Computed values

[rev-vdW-DF2] hydroxylated α-cristobalite SiO2(101) (single silanols, 4.9 OH/nm²), band of the O-H stretch of weakly hydrogen-bonded OH bonded to In and Si (one mode per cell) at the reacting site after the step O-SiMe3* + InMe3 → O-InMe2* + SiMe4 (earlier: SiMe3(NMe2) binds at O-H and loses NMe2 as HNMe2), simulation cell of 1.6 nm² (remark: the product may have lower forms): mean length of the stretching bonds = 0.986 Å
[r²SCAN+rVV10] otherwise H-covered Si(110), band of the Si-H stretch of SiH bonded to three Si (one mode per cell) at the reacting site after the step Cl* + H* → HCl(g) (at two top atoms that face each other across a trough (Ge-Cl and Ge-H)), 1.3 nm² cell (remark: the product may have lower forms): mean length of the stretching bonds = 1.495 Å, Cartesian force constant between the bond's two atoms (along the bond) = 15.8 eV/Å²
[r²SCAN+rVV10] NH2/NH-terminated β-Si3N4(0001) (6.0 NH2 nm⁻², 6.0 NH nm⁻²), band of the Hf-N stretch of NH2 bonded to Hf (the lower in wavenumber of 2 such; one mode per cell) at the reacting site after the step N-HfCl2(NH2)* + NH3 → N-HfCl(NH2)2* + HCl (earlier: HfCl4 binds at N-H and loses Cl as HCl, then NH3 replaces the grafted group's Cl with NH2, releasing HCl), simulation cell of 1.5 nm² (remark: the product may have lower forms): mean length of the stretching bonds = 2.134 Å, Cartesian force constant between the bond's two atoms (along the bond) = 10.1 eV/Å²